Crystal; System; Theory; Remark; E_seg at the most favorable segregation site, relative to a substitutional site in bulk Rh (negative if bound) [eV]
Sn solute atom at the [001] symmetric tilt Σ5 (310) grain boundary in face-centred cubic Rh; one segregated atom for every 0.91 nm² of boundary; r2SCAN meta-GGA; this method missed its lab check; -0.52